First-principles data

At the DFT-PBEsol level, VGa₄ (Im3̄m, no. 229) shows a mean atomic volume of 18.7 Å^3/atom.